Ca4MgSn3 (space group I4/mcm) by r2SCAN meta-GGA => states at the Fermi level 0.84 per eV per atom
β-dimolybdenum nitride by r2SCAN meta-GGA => states at the Fermi level 0.67 per eV per atom
Na₄MgIn₃ (space group P-4m2, tetragonal) by r2SCAN meta-GGA => states at the Fermi level 0.26 per eV per atom
Y2IrSn6 (space group Cmmm) by r2SCAN meta-GGA => states at the Fermi level 0.39 per eV per atom